Calculated properties

[DFT-HSE06] RuSi4P4 in P1, (101) surface, ending in half a plane of P over P and Si, from the bulk band edges: CBM depth below vacuum = 4.0 eV
[DFT-HSE06] BeGeAsP(1 1 0) surface in #24, As-terminated, with BeGe beneath, from the bulk band edges: CBM depth below vacuum = 4.1 eV
[DFT-HSE06] NpI3 in Cmcm, (041) surface, ending in I over I, I, Np and I, from the bulk band edges: CBM depth below vacuum = 3.9 eV
[DFT-HSE06] Ba₅V₅O₁₄(01-11) surface in #164, Ba-terminated, with Ba and O beneath, from the bulk band edges: CBM depth below vacuum = 0.8 eV
[DFT-r2SCAN] CaGaO(BO₃) in #37, (1 1 0) face, Ca-terminated, with O and B beneath, from the bulk band edges: CBM depth below vacuum = 1.3 eV
[DFT-HSE06] Ba4Si2Te5Se3 in P1, (011) surface, ending in Ba over Te, from the bulk band edges: CBM depth below vacuum = 2.2 eV
[DFT-HSE06] CuCo(PO₄)₂(0 1 0) surface in #11, O-terminated, with O and CuCoP₂O₄ beneath, from the bulk band edges: CBM depth below vacuum = 7.9 eV
[DFT-HSE06] perovskite ScCrO₃(1 2 1) surface, O-terminated, with 2 O, O, O, Sc and Sc beneath, from the bulk band edges: CBM depth below vacuum = 2.8 eV
[r2SCAN+rVV10] Cd₄Te₃Se(0 1 0) surface in #25, CdTe-terminated, with CdSe beneath, from the bulk band edges: CBM depth below vacuum = 4.6 eV
[DFT-r2SCAN] Ag2BeSnS4 in I-4, (100) surface, ending in S over S, from the bulk band edges: CBM depth below vacuum = 5.4 eV
[r2SCAN+rVV10] CuSb₂F₁₂(1 0 0) surface in #2, F-terminated, with F beneath, from the bulk band edges: CBM depth below vacuum = 8.1 eV
[r2SCAN+U] CsCoCl₃·2H₂O(1 0 0) surface in #54, H-terminated, with Cl beneath, from the bulk band edges: CBM depth below vacuum = 3.3 eV
[r2SCAN+U] spinel CoCr2O4 in Fd-3m, (110) surface, ending in half a plane of O over half a plane of Cr, half a plane of O and CoCrO2, from the bulk band edges: CBM depth below vacuum = 3.3 eV
[DFT-HSE06] LaCoSeO₆(11-22) surface in #149, O-terminated, with 2 O beneath, from the bulk band edges: CBM depth below vacuum = 2.9 eV
[DFT-r2SCAN] CaAsO₃(0 0 1) surface in #2, AsO₂-terminated, with As beneath, from the bulk band edges: CBM depth below vacuum = 2.6 eV
[DFT-r2SCAN] Sr₂Cu₂CoO₂S₂(1 0 1) surface in #139, CoO-terminated, with S beneath, from the bulk band edges: CBM depth below vacuum = 3.3 eV
[DFT-HSE06] C₂H₆CdO₆(0 0 1) surface in #14, HO-terminated, with half a layer of H, H and CO beneath, from the bulk band edges: CBM depth below vacuum = 1.5 eV
[DFT-HSE06] Y₂SnSe₄(2 0 -1) surface in #12, Se-terminated, with Y beneath, from the bulk band edges: CBM depth below vacuum = 3.6 eV
[DFT-HSE06] Ba₂FeTaO₆(1 0 0) surface in #225, FeTaO₄-terminated, with Ba₂O₂ beneath, from the bulk band edges: CBM depth below vacuum = 4.0 eV
[r2SCAN+rVV10] chalcopyrite InGaSb₂(0 0 1) surface, terminated by half a layer of Sb, with InGa beneath, from the bulk band edges: CBM depth below vacuum = 4.4 eV
[r2SCAN+U] Sc₇V₉O₂₄(0 1 0) surface in #1, Sc-terminated, with V₂O₅ beneath, from the bulk band edges: CBM depth below vacuum = 2.6 eV
[DFT-HSE06] MnWF₆(01-12) surface in #148, F-terminated, with 2 F beneath, from the bulk band edges: CBM depth below vacuum = 4.7 eV
[DFT-r2SCAN] Zn₃Mn₃O₈(2 0 -1) surface in #12, Zn-terminated, with O beneath, from the bulk band edges: CBM depth below vacuum = 5.2 eV
[DFT-HSE06] AgNiF3 in Cmcm, (010) surface, ending in Ag over 2 F, from the bulk band edges: CBM depth below vacuum = 2.3 eV
[DFT-HSE06] Ba₃P₂(1 1 0) surface in #122, terminated by half a layer of P, with Ba beneath, from the bulk band edges: CBM depth below vacuum = 2.6 eV
[DFT-r2SCAN] MgCd₂O₃(1 1 0) surface in #36, MgCdO-terminated, with O beneath, from the bulk band edges: CBM depth below vacuum = 4.6 eV
[DFT-HSE06] Gd2IrO6 in P212121, (001) surface, ending in O over O, O and Ir, from the bulk band edges: CBM depth below vacuum = 5.5 eV
[DFT-r2SCAN] Ti2Mn2CoIrSi2 in P-4m2, (100) surface, ending in TiMnCoSi over TiMnIrSi, from the bulk band edges: CBM depth below vacuum = 4.0 eV
[r2SCAN+U] BaCoP₂O₇(0 0 1) surface in #2, BaO-terminated, with PO₂ beneath, from the bulk band edges: CBM depth below vacuum = 2.0 eV
[r2SCAN+rVV10] BaLaAgSe₃(1 3 0) surface in #63, Ag-terminated, with BaSe beneath, from the bulk band edges: CBM depth below vacuum = 2.7 eV
[DFT-r2SCAN] Na₄P₄O₈N₄H₄·2H₂O(1 1 -1) surface in #15, terminated by H (out of PONH₃), with OH (out of NaO₂NH₂), H (out of NaO₂H), O, NaO₂ (out of NaO₂H), NaONH (out of NaO₂NH₂), PH, Na, PONH₂ (out of PONH₃) and NaPO beneath, from the bulk band edges: CBM depth below vacuum = 0.7 eV
[r2SCAN+U] clinopyroxene CaMnSi₂O₆(1 1 0) surface, O-terminated, with Mn beneath, from the bulk band edges: CBM depth below vacuum = 2.2 eV